DFT results

DFT (PBEsol) gives W3Mo (Cmmm) an enthalpy of formation of 0.00 eV per atom.